Calculated properties

Sr2RhGa(11-20) slab (space group R3m), 10.7 Å thin film by MGGAC → theoretical electronic band gap 0.00 eV